Calculated properties

KFeCr4Se8 (space group F-43m); r2SCAN; exchange splitting of the conduction band minimum: 1.40 eV
Fe2VBr6 (space group P2/m); r2SCAN+rVV10; exchange splitting of the conduction band minimum: 1.35 eV
cubic sodium ferrite (NaFeO$_2$) (space group Fd-3m); r2SCAN+U; exchange splitting of the conduction band minimum: 0.00 eV
CdCl2-type CoCl2 (space group R-3m); r2SCAN+rVV10; exchange splitting of the conduction band minimum: 0.00 eV
Cr2F5 (space group C2/c); r2SCAN; exchange splitting of the conduction band minimum: 0.00 eV
orthorhombic dilithium iron tetrachloride (Li$_2$FeCl$_4$) (space group Cmmm); r2SCAN+rVV10; exchange splitting of the conduction band minimum: 0.00 eV
LiFeTiO4 (space group Imma); r2SCAN+rVV10; exchange splitting of the conduction band minimum: 0.00 eV
ilmenite-type NiMnO3 (space group R-3); r2SCAN; exchange splitting of the conduction band minimum: 0.23 eV
triclinic FeSeCl$_7$ (space group P1); r2SCAN+rVV10; exchange splitting of the conduction band minimum: 0.00 eV
Cs2MnCrO4 (space group I-4); PBE; exchange splitting of the conduction band minimum: 0.83 eV
trigonal RbNiFeCl$_6$ (space group P312); r2SCAN; exchange splitting of the conduction band minimum: 4.04 eV
monoclinic Li$_3$Fe$_5$O$_8$ (space group C2/m); r2SCAN+U; exchange splitting of the conduction band minimum: 2.66 eV
tetragonal Cs$_2$CoMnF$_6$ (space group I4/mmm); r2SCAN+rVV10; exchange splitting of the conduction band minimum: 2.30 eV
Fe2VF6 (space group P42/mnm); r2SCAN+rVV10; exchange splitting of the conduction band minimum: 0.00 eV
NiAs2O6 (space group P-31m); r2SCAN; exchange splitting of the conduction band minimum: 0.00 eV
orthorhombic LuCrSe$_3$ (space group Pnma); r2SCAN+rVV10; exchange splitting of the conduction band minimum: 0.00 eV